Calculated properties

At the r2SCAN level, Mn₂HfSe₄ (P4₁22, no. 91) shows a field gradient Vzz (Hf) of 2.27 ×10²¹ V/m², a field gradient's asymmetry (Hf) of 0.55, a quadrupole coupling size (Hf) of 185 MHz and a highest NQR line (Hf) of 38.4 MHz. According to r2SCAN+rVV10, Sr₄SCl₆ (P4₂/nmc, no. 137) has a field gradient Vzz (Sr) of -6.09 ×10²¹ V/m², a field gradient's asymmetry (Sr) of 0.00, a quadrupole coupling size (Sr) of 44.9 MHz, a highest NQR line (Sr) of 7.49 MHz, a field gradient Vzz (S) of 1.27 ×10²¹ V/m² and a field gradient's asymmetry (S) of 0.00.